Simulation summary

crystal  space group  theory  result  experiment
Zn2SiO4 (zinc orthosilicate)  R-3, no. 148  BLYP  E_form -2.13 eV per atom  formation enthalpy = -1636.7 kJ/mol (298 K)
SrIn2As2  P63/mmc, no. 194  MS2  elastic stiffness c33 92.1 GPa; elastic stiffness c44 29.0 GPa; elastic stiffness c66 33.4 GPa  -